At the r2SCAN+rVV10 level, TlCrGeSe3 (space group P21/m) shows an average electron effective mass of 0.57 m_0.